[rSCAN] IrPdSi₂ (iridium palladium silicide) in Pmn2₁, orthorhombic: electronic density of states near the Fermi level (within about 0.2 eV) = 0.157 states/eV per atom
[WC] HfNbC₂ (hafnium niobium carbide) in P4/mmm, tetragonal, ε_biax = +0.8% in the (100) plane: electronic density of states near the Fermi level (within about 0.2 eV) = 0.310 states/eV per atom, mean Fermi velocity ⟨v_F⟩ = 6.906 10⁵ m/s
[PET-OMat-S+D3(BJ) (machine-learned potential)] Ru4Ge3Si in R3: E_form = -0.41 eV per atom
[HSE03] ordered Hf₀.₂₅Ti₀.₇₅O₂ in P2/c, monoclinic, 50% unlike-species pairs, P2/c ordering: calculated bandgap energy = 3.63 eV